{"formula": "gaseous CrF3", "xc": "PBE0-D3(BJ)", "Cr-F bond length (central atom to ligand) [Å]": 1.722, "IAO atomic charge at the Cr center [e]": 1.60, "Bader partial charge on the Cr centre [e]": 1.91}